formula  system  method  remark  energy relative to AbBcA BaAcB stacking [meV per unit cell]  vertical distance between the nearest atomic planes of adjacent layers [Å]  potential step (top vacuum minus bottom vacuum) [mV]
a bilayer of α-In2Se3-type Ga2S3 (fourfold side down) with its upper layer shifted 5/12 of the cell's long diagonal from AbBcA AcCbA stacking  sites lettered from the bottom, anions in capitals, AbBcA BaAcB is at 1/3  r2SCAN+rVV10  not checked against measurements  7.79  3.216  -3136.6